Compound  Space group  System  Method  Remark  Result
O13Pb4Sb2Ti2  No. 44  +0.75% biaxial strain in the (100) plane  PBE  -  V/N 14.1 Å3/atom
KLaO6Ti2  No. 123  -  PBEsol  -  polycrystalline shear modulus in the Voigt-Reuss-Hill approximation 113.0 GPa; polycrystalline Young's modulus (Hill) 282.9 GPa; elastic stiffness c11 333.4 GPa; elastic stiffness c12 109.9 GPa; elastic stiffness c13 111.9 GPa
Cs2HgO2  No. 139  +2% biaxial strain in the (001) plane, other dimensions held  PBEsol  -  energy relative to the unstrained structure 2.997 meV per atom; mean in-plane stress σ∥ (positive = tensile) 0.793 GPa
FeMnPt6  No. 123  -  PBEsol  doubtful: it includes the strain energy of another functional's geometry  ΔEf -0.25 eV/atom